## Ti6Ga2C (space group Fm-3m, cubic), substitutional Al on the Ga site, sublattice concentration 1/8
optPBE-vdW results
remark: doubtful: the average over energy may be far from the value at the Fermi level itself, and can even change the other way
spin polarisation in the vicinity of the Fermi level: -3.09 %

## TiV6Mo5 (space group Cmmm, orthorhombic)
vdW-DF3-opt2 results
density of states N(E) averaged over approximately EF ± 0.4 eV: 1.115 states/eV per atom